DFT results

compound; case; theory; remark; result
the reaction Ru(CH2CHCH2)2(cod)* → Ru(cyclo[CCH2CH2CHCHCH2CH2CH])(CH2CHCH2)2* + H* on Ru(0001) precovered with 7.5 CO per nm²; 1.59 nm² cell, cod: 1,5-cyclooctadiene; rev-vdW-DF2; "this method missed its lab check on clean surfaces' barriers; the barrier may be too high, as the path starts above the reactants' lowest state; any barrier to entering the layer is left out"; energy of the transition state relative to the gas-phase reactant -0.16 eV
surface reaction (CH3)3CNH2(ads) → CH3C(CH2)(CH3)NH2(ads) + H(ads) on Cp-covered Mo(110) (2.3 Cp nm⁻²); A = 1.75 nm²; optB88-vdW//rev-vdW-DF2; "the same calculation in rev-vdW-DF2 missed its lab check on clean surfaces' barriers; any barrier to entering the layer is left out"; energy of the transition state relative to the gas-phase reactant -0.34 eV
reaction Ir(MeCp)(cod)* → Ir(cyclo[CCH2CH2CHCHCH2CH2CH])(MeCp)* + H* on Ir(211) precovered with 7.7 O per nm²; 1.82 nm² cell, cod: 1,5-cyclooctadiene; RPBE//rev-vdW-DF2; -; energy of the transition state relative to the gas-phase reactant 4.55 eV
splitting of H2* into 2 H* on NiAl(110) terminated by both Al and Ni, with N(CH3)2 precoverage of 4.3 per nm²; A = 0.94 nm²; r2SCAN+rVV10//rev-vdW-DF2; "the same calculation in rev-vdW-DF2 missed its lab check on clean surfaces' barriers; the barrier may be far too high, as the path may not begin at the reactant's lowest pose; any barrier to entering the layer is left out"; energy of the transition state relative to the gas-phase reactant -0.01 eV
CH3OH* → CH3O* + H* on acac-precovered Rh(111) (1.3 acac/nm²); 1.57 nm² cell, acac: acetylacetonate; r2SCAN+rVV10//rev-vdW-DF2; "the same calculation in rev-vdW-DF2 missed its lab check on clean surfaces' barriers; any barrier to entering the layer is left out; the slab's lower magnetic state isn't used"; energy of the transition state relative to the gas-phase reactant -0.03 eV
the reaction SiH2I2* → SiH2I* + I* on Si-terminated IrSi(011) (axes b < a < c) precovered with 8.9 Cl per nm²; 1.57 nm² cell; optB88-vdW//rev-vdW-DF2; "the same calculation in rev-vdW-DF2 missed its lab check on clean surfaces' barriers; any barrier to entering the layer is left out; DFT didn't follow the whole path"; energy of the transition state relative to the gas-phase reactant 0.40 eV
Si2H6* → 2 SiH3* reaction on silicon-terminated tetragonal MoSi2(112) precovered with 6.5 bromine atoms per nm²; A = 1.24 nm²; optB88-vdW//rev-vdW-DF2; "the same calculation in rev-vdW-DF2 missed its lab check on clean surfaces' barriers; the layer has a lower arrangement that the search missed; the surface itself rearranges; DFT didn't follow the whole path"; "energy of the transition state relative to the gas-phase reactant 1.36 eV; energy of the transition state less that on the clean surface, both relative to the gas 1.16 eV"